First-principles data

With r²SCAN+rVV10, we obtain for a single Zn adatom on Ag(111) a d_min(adatom–Ag) at the saddle point of the lowest-energy hopping path of 2.55 angstrom, a vertical distance above the clean surface's outermost atom at the saddle of the minimum-barrier hop of 1.99 angstrom, a net Bader charge at the saddle point of the lowest-energy hopping path of 0.18 e and a size of the adatom's Hirshfeld spin moment at the activated state of the easiest hop of 0.00 μB.